Simulation summary

[r2SCAN+rVV10] alpha-cristobalite SiO2(101) with mixed OSiMe3/OH termination (2.4 and 2.4 groups/nm², respectively), band of the rock of CH3 bonded to Si (mixed with the antisymmetric Si-C stretch of CH3 bonded to Si; motion of the slab's own bonds; the 2nd highest in wavenumber of 3 such; 6 modes per cell) at the reacting site after the step O-H* + SiMe3(NMe2) → O-SiMe3* + HNMe2, supercell cross-section 1.6 nm² (remark: such values missed their lab check in r2SCAN+rVV10; one of several forms of this termination; the product may have lower forms; less sure, as it couples to atoms that were held): harmonic band position averaged over modes with intensities as weights = 778 cm-1, harmonic freq. (deuterated, H → D) = 655 cm-1